{"formula": "Pt9Zr2Hf", "sg": "No. 123", "xc": "DFT-r2SCAN", "volume-normalized absorption cross section of a small nanosphere in water (400–700 nm) [μm²/μm³]": 6.6, "volume-normalized absorption cross section of a small nanosphere in water (700–1350 nm) [μm²/μm³]": 1.3}
{"formula": "InPd4Y5", "sg": "No. 123", "xc": "DFT-r2SCAN", "number of electrons in occupied 4d states per Y atom": 2.0, "occupied Y 4d band center relative to the Fermi level [eV]": -2.34, "number of electrons in occupied 4d states per Pd atom": 9.3, "occupied Pd 4d band center relative to the Fermi level [eV]": -3.41, "number of electrons in occupied 5s states per In atom": 1.2, "occupied In 5s band center relative to the Fermi level [eV]": -5.72}
{"formula": "rock-salt TmAs", "xc": "DFT-r2SCAN", "bare Drude plasma energy [eV]": 2.02, "lowest bulk plasmon energy [eV]": 11.62, "absorptance averaged over the solar spectrum in the opaque limit [%]": 63, "light transmittance τv of a 10 nm layer [%]": 39, "⟨ε2^inter⟩ (800–2500 nm)": 5.1}
{"formula": "Mn6O5F7", "sg": "No. 38", "xc": "r2SCAN+U", "Mn 3d projected DOS at the Fermi level (states/eV per Mn atom)": 0.21, "O 2p projected DOS at the Fermi level (states/eV per O atom)": 0.093, "F 2p projected DOS at the Fermi level (states/eV per F atom)": 0.025}
{"formula": "Ni2MgO4", "sg": "No. 59", "xc": "r2SCAN+U", "average Mg Bader charge [e]": 1.77, "average Ni Bader charge [e]": 1.43, "average O Bader charge [e]": -1.16}
{"formula": "UFeRbS3", "sg": "No. 63", "xc": "DFT-r2SCAN", "Fe–S nearest-neighbor distance [Å]": 2.31, "U–S nearest-neighbor distance [Å]": 2.73, "Rb–S nearest-neighbor distance [Å]": 3.34}
{"formula": "CaYMgAl", "sg": "P4mm", "xc": "DFT-r2SCAN", "⟨ε2^inter⟩ (800–2500 nm)": 34}
{"formula": "Hf2ZrCo3", "sg": "Cmmm", "xc": "DFT-r2SCAN", "Hf–Co nearest-neighbor distance [Å]": 2.73, "Zr–Co nearest-neighbor distance [Å]": 2.76}
{"formula": "Ga3CuLa3Ge2", "sg": "No. 189", "xc": "DFT-r2SCAN", "number of electrons in occupied 4p states per Ge atom": 2.7, "occupied Ge 4p band center relative to the Fermi level [eV]": -2.08}
{"formula": "Sr2MnMoN4", "sg": "Pmmn", "xc": "DFT-r2SCAN", "effective mass of electrons along the crystallographic a axis [m₀]": 0.49, "electron effective mass along b [m₀]": 2.1, "conduction-band effective mass along c [m₀]": 4.3}
{"formula": "Sc2Y", "sg": "No. 12", "xc": "DFT-r2SCAN", "mean Y spin magnetic moment including the spin polarization it induces [μB]": 0.78}
{"formula": "Ga4Zn3PdCa2", "sg": "No. 115", "xc": "DFT-r2SCAN", "C11 [GPa]": 107, "C12 [GPa]": 32.2, "C13 [GPa]": 61.0, "C33 [GPa]": 115, "C44 [GPa]": 29.3, "C66 [GPa]": 27.1}
{"formula": "Y2Ni3AgGe4", "sg": "P-4m2", "xc": "DFT-r2SCAN", "number of electrons in occupied 4s states per Ge atom": 1.4, "occupied Ge 4s band center relative to the Fermi level [eV]": -9.20, "number of electrons in occupied 4p states per Ge atom": 3.1, "occupied Ge 4p band center relative to the Fermi level [eV]": -3.49}
{"formula": "CaLi2SiO4", "sg": "No. 121", "xc": "DFT-r2SCAN", "electron effective mass mn* (density of states) [m₀]": 0.51, "Nc at 300 K [cm⁻³]": 9.2e+18, "splitting between the lowest and second-lowest conduction bands [eV]": 0.54, "effective hole mass [m₀]": 2.8, "density of states effective mass of holes [m₀]": 2.6, "effective DOS Nv (T = 300 K) [cm⁻³]": 1.1e+20}
{"formula": "AuNa2Rb3Sb2", "sg": "No. 166", "xc": "DFT-HSE06", "calculated E_gap [eV]": 1.40}
{"formula": "EuB2H6", "sg": "C2/m", "xc": "DFT-r2SCAN", "electron effective mass mn* (density of states) [m₀]": 0.41, "Nc at 300 K [cm⁻³]": 6.6e+18, "E(next same-spin CB) − E(lowest CB) [eV]": 1.05, "separation between the spin-up and spin-down conduction band minima [eV]": 0.60, "effective hole mass [m₀]": 15, "density of states effective mass of holes [m₀]": 11}